At the PBEsol level, monoclinic Sc$_3$Y$_3$C$_2$ [No. 12] (C2/m atomic arrangement with 50% mixed pairs) shows a formation energy of -0.24 eV per atom.
At the PBEsol level, hexagonal GaAuSc [No. 189] shows a formation energy of -0.79 eV per atom.
At the r2SCAN level, Zr2WSi2 [P4/mbm] shows a formation energy of -0.78 eV per atom.
According to r2SCAN-L, hexagonal Ir$_3$Ta$_3$Ge$_2$Si [No. 189] (remark: doubtful: it includes the strain energy of another functional's geometry) has a formation energy of -0.42 eV per atom.
At the WC level, tetragonal TaHfGe [No. 139] (remark: doubtful: it includes the strain energy of another functional's geometry) shows a formation energy of -0.60 eV per atom.
According to r2SCAN, trigonal Sn$_4$Ni$_3$Pt$_2$ [No. 156] has a formation energy of -0.35 eV per atom.
At the PBEsol+D3 level, monoclinic MgCa$_4$SrSe$_6$ [No. 12] (remark: doubtful: it includes the strain energy of another functional's geometry) shows a formation energy of -2.05 eV per atom.
At the HSE06 level, tetragonal Zn$_3$AuCa [No. 107] shows a formation energy of -0.36 eV per atom.
According to RPA@PBEsol, cubic CuCo$_3$O [No. 221] (remark: doubtful: it includes the strain energy of another functional's geometry) has a formation energy of -0.01 eV per atom.
At the HSE06 level, orthorhombic Al$_3$Si$_5$N$_9$O [No. 57] shows a formation energy of -1.14 eV per atom.
At the PBEsol level, Lu3O4Br [P4/mmm] shows a formation energy of -3.22 eV per atom.
At the PBEsol level, rhombohedral CoPtSi$_4$ [No. 166] shows a formation energy of -0.54 eV per atom.
At the r2SCAN-L level, orthorhombic Ru$_{10}$TiTa [No. 47] (remark: doubtful: it includes the strain energy of another functional's geometry) shows a formation energy of -0.09 eV per atom.
At the rMS-RPBEl level, hexagonal TlLa$_2$RbSe$_4$ [No. 187] shows a formation energy of -1.62 eV per atom.
According to MS2, FrCrS2 [R-3m] has a formation energy of -1.02 eV per atom.
At the PBEsol level, triclinic WCaSrO$_5$ [No. 1] shows a formation energy of -2.75 eV per atom.
According to r2SCAN, cubic Cu$_7$W [No. 225] has a formation energy of 0.36 eV per atom.
At the MS0 level, tetragonal Ir$_6$CrW [No. 123] (remark: doubtful: it includes the strain energy of another functional's geometry) shows a formation energy of -0.29 eV per atom.
According to LDA, Rh2CoGe [I4/mmm] has a formation energy of -0.25 eV per atom.
At the SevenNet-0 (machine-learned potential) level, monoclinic Hg$_4$PbSe$_2$Te$_3$ [No. 12] shows a formation energy of -0.14 eV per atom.
At the PBEsol level, orthorhombic Al$_2$MgSe$_4$ [No. 46] (ordered, space group C2) shows a formation energy of -0.91 eV per atom.
At the rev-vdW-DF2 level, triclinic PdSe$_6$Br$_2$ [No. 2] shows a formation energy of -0.20 eV per atom.
At the RPA@PBEsol level, tetragonal MnPdCoFe [No. 119] (remark: doubtful: it includes the strain energy of another functional's geometry) shows a formation energy of -0.03 eV per atom.
At the r2SCAN level, Ru4IrCu3Al8 [Amm2] shows a formation energy of -0.65 eV per atom.
According to r2SCAN, tetragonal Zn$_4$SrGe$_3$ [No. 123] has a formation energy of -0.24 eV per atom.
According to PET-OMat-S (machine-learned potential), trigonal Zr$_2$NbCr$_3$N$_6$ [No. 156] has a formation energy of -0.95 eV per atom.
At the LDA level, cubic BaKAs [No. 216] shows a formation energy of -0.81 eV per atom.
According to r2SCAN, tetragonal Pb$_2$AgLiTe$_2$F$_2$ [No. 115] has a formation energy of -1.31 eV per atom.
According to vdW-DF, Bi5As4Te [Immm] (remark: doubtful: it includes the strain energy of another functional's geometry) has a formation energy of 0.09 eV per atom.
According to PBEsol, Pd2CoIn [P4/mmm] has a formation energy of -0.15 eV per atom.
According to SevenNet-0 (machine-learned potential), hexagonal Al$_3$MnNi$_2$Y$_3$ [No. 189] has a formation energy of -0.48 eV per atom.
At the r2SCAN level, monoclinic Ni$_3$PtFe$_2$Mn$_2$ [No. 12] shows a formation energy of -0.18 eV per atom.